First-principles data

HSE predicts that substitutional platinum on the silicon site (site 3 of 3) in hexagonal Mg9Si5 in P63/m, #176 (1/10 substitution) has a density of states within about 0.4 eV of the Fermi energy of 0.196 states/eV per atom.
GGA-PBEsol predicts that Sc5Si2Sb in Fmmm has a density of states within about 0.4 eV of the Fermi energy of 1.217 states/eV per atom.
r²SCAN+SOC predicts that Ta substituting for Ti (10-fold site) in Ti2PtNiSi2 in R3m (1 in 8) (remark: doubtful: it includes the strain energy of another functional's geometry) has a substitution energy of 1.36 eV.
EAM (force field) gives the (11-20) surface of Co4PtNi2 in R3m (3.8 Å film) an E_surf of 2.35 J m-2.
GGA-PBEsol predicts that a neutral vacant selenium site (site 1 of 2) in a sheet of HBiSe2O6 (relative to the pure elements, supercell of 30 atoms) has a formation enthalpy of 3.55 eV.
SevenNet-l3i5 (machine-learned potential) predicts that Co2AgCu in P3m1 has a K_0 of 157 GPa.
r²SCAN predicts that the (100) surface of YTiGe in I4/mmm (8.0 Å film) has a net spin moment of 0.63 μ_B/atom.
GGA-PBEsol gives substitutional cobalt on the platinum site in orthorhombic Y5Pt2Ag in Fmmm, #69 (1/8 substitution) a substitution energy of 2.15 eV.
HSE predicts that rhombohedral Ta2W3Mo2 in R-3m, #166 has a calculated electronic band gap of 0.00 eV.
PET-OMat-S (machine-learned potential) predicts that BaRh6Si4 in P-6m2 has a K_0 of 167 GPa.
LDA predicts that NaHg2GaO4 in I-42m has a formation energy per atom of -1.22 eV atom⁻¹.
evGW0@r²SCAN gives Mo substituting for Zr in ZrO2 in P42/nmc (1 in 8) a calculated largest energy gap near the Fermi level of 3.454 eV and a calculated energy separation between the highest filled and lowest empty states of 3.454 eV. In experiments on undoped ZrO2 (tetragonal, P42/nmc), the band gap is 5.8 eV.
HSE12s gives Sr2Pd4As3 in I-4m2 a calculated electronic band gap of 0.00 eV.
r²SCAN gives the (0001) surface of rhombohedral Ni3AuSb8 in R-3, #148 (7.3 Å thin film) a calculated electronic band gap of 0.00 eV.
HISS predicts that the (110) surface of Co3PdNi2 in P4/mmm (3.5 Å film) (remark: doubtful: the cells may be in different spin or electronic states, so their differences needn't come from the stated change) has a density of states within about 0.2 eV of the Fermi energy of 0.158 states/eV per atom and a maximum site-projected spin moment of 2.516 μ_B.
MS1 gives Ta8CuN9 in R3m (far pair) a density of states within about 0.4 eV of the Fermi energy of 0.262 states/eV per atom.